tetragonal CuAgBa2S4 [P4/mmm] by DFT (r2SCAN) (remark: without LO-TO splitting) → highest zone-center phonon 287 cm-1